Simulation summary

MnGaAl (P4₂/mmc) | DFT (PBEsol) | lowest Γ-point phonon frequency excluding acoustic modes (imaginary reported as negative) 109.4 1/cm
Al₆P₅As (C222) | DFT (PBEsol) | lowest Γ-point phonon frequency excluding acoustic modes (imaginary reported as negative) 107.3 1/cm | average high-frequency dielectric constant 8.516 | average κ_L at room temperature 39.41 W/m·K | mean κ_lat of the monoisotopic crystal at room temperature 39.41 W/m·K | n_∞ (orientational average) 2.918
ScGa₄AlAs₆ (P3m1), on the lattice of ScGa4AlP6 | r2SCAN meta-GGA | lowest Γ-point phonon frequency excluding acoustic modes (imaginary reported as negative) -29.05 1/cm | average high-frequency dielectric constant 9.940 | n_∞ (orientational average) 3.153
SnPbSeTe (Pmm2) | HSE06 hybrid DFT | lowest Γ-point phonon frequency excluding acoustic modes (imaginary reported as negative) 39.80 1/cm
AgGeBi (P3m1), on the lattice of AuGeBi | DFT (PBEsol) | lowest Γ-point phonon frequency excluding acoustic modes (imaginary reported as negative) 81.12 1/cm
Cd₄SSeTe₂ (Pmm2) | rVV10 | lowest Γ-point phonon frequency excluding acoustic modes (imaginary reported as negative) 30.06 1/cm
titanium trisulfide (Cmcm), +1.5% biaxial strain in the (010) plane | rVV10 | lowest Γ-point phonon frequency excluding acoustic modes (imaginary reported as negative) 66.16 1/cm
CaNi₃ZnAl (P2/m) | DFT (PBEsol) | lowest Γ-point phonon frequency excluding acoustic modes (imaginary reported as negative) 118.7 1/cm | dimensionless electron–phonon coupling λ_el-ph 0.242 | electron mean free path at room temperature 8.943 nm
Sc₂S (P4/nmm), +0.75% biaxial strain in the (100) plane | r2SCAN meta-GGA | lowest Γ-point phonon frequency excluding acoustic modes (imaginary reported as negative) 113.0 1/cm
CaIrAl₄Si₂ (P4/mmm) | HSE06 hybrid DFT | lowest Γ-point phonon frequency excluding acoustic modes (imaginary reported as negative) 94.61 1/cm
Zn₂HgPI₃ (Pm), on the lattice of Zn2HgAsI3 | PET-OMAD-S (machine-learned potential) | lowest Γ-point phonon frequency excluding acoustic modes (imaginary reported as negative) 27.63 1/cm
PtPdAgGa (P4mm) | DFT (PBEsol) | lowest Γ-point phonon frequency excluding acoustic modes (imaginary reported as negative) 83.18 1/cm | phonon contribution to the basal-plane electrical resistivity at room temperature 5.053 μΩ·cm | c-axis resistivity due to electron-phonon scattering at room temperature 3.796 μΩ·cm | dimensionless electron–phonon coupling λ_el-ph 0.180 | electron mean free path at room temperature 27.79 nm
Cs₂KRuH₆ (Fm3̄m) | r2SCAN meta-GGA (remark: doubtful: the run may have ended in a false, metastable or unconverged electronic or spin state) | lowest Γ-point phonon frequency excluding acoustic modes (imaginary reported as negative) -849.1 1/cm
Ti₂Pt₂Ni₂InAl (P4̄m2), at 6 GPa | r2SCAN meta-GGA | lowest Γ-point phonon frequency excluding acoustic modes (imaginary reported as negative) 74.01 1/cm
NbCr2 (Fd-3m), on the lattice of VCr2 | DFT (PBEsol) | lowest Γ-point phonon frequency excluding acoustic modes (imaginary reported as negative) 227.2 1/cm
CaBiAsO₆ (P312), +1% biaxial strain in the (11-20) plane | r2SCAN meta-GGA | lowest Γ-point phonon frequency excluding acoustic modes (imaginary reported as negative) 108.2 1/cm | average high-frequency dielectric constant 3.952 | n_∞ (orientational average) 1.988
RbMgTlF₄ (I4mm) | r2SCAN+D3(BJ) | lowest Γ-point phonon frequency excluding acoustic modes (imaginary reported as negative) 55.58 1/cm | average high-frequency dielectric constant 2.651 | n_∞ (orientational average) 1.628 | Δn (n_e − n_o) -0.054
Hf₂CoN (Cmcm) | PET-OMat-S (machine-learned potential) | lowest Γ-point phonon frequency excluding acoustic modes (imaginary reported as negative) 69.97 1/cm
SrSnS2 (Cm) | DFT (PBEsol) | lowest Γ-point phonon frequency excluding acoustic modes (imaginary reported as negative) -36.24 1/cm
L12 Fe₃Pt (Pm3̄m), +3% biaxial strain in the (111) plane | DFT (PBEsol) | lowest Γ-point phonon frequency excluding acoustic modes (imaginary reported as negative) 131.1 1/cm
Te4Sb3AsI4 (Cm) | HSE06+D3(BJ) | lowest Γ-point phonon frequency excluding acoustic modes (imaginary reported as negative) 39.76 1/cm
Rb₂LiIrBr₆ (P3̄m1), -2.4% biaxial strain in the (11-20) plane | DFT (PBEsol) | lowest Γ-point phonon frequency excluding acoustic modes (imaginary reported as negative) 21.76 1/cm | average high-frequency dielectric constant 3.747 | n_∞ (orientational average) 1.936
YIrP2 (I-4m2) | r2SCAN meta-GGA | lowest Γ-point phonon frequency excluding acoustic modes (imaginary reported as negative) 125.5 1/cm
Ti₂VSi₂ (P4/mbm), +0.5% uniaxial strain along [110] | HSE06 hybrid DFT | lowest Γ-point phonon frequency excluding acoustic modes (imaginary reported as negative) 143.5 1/cm